Computed values

substitutional F at the O site in low-density amorphous InGaZnO4 (ρ = 4.75 g/cm³), nearest neighbors of the original O atom: Ga (1.88 Å), Zn (2.01 Å), In (2.26 Å), In (2.45 Å) / r²SCAN (remark: a learned potential made the glass; not checked against measurements; one site in one model) / (1+/1-) CTL below the CBM: -0.28 eV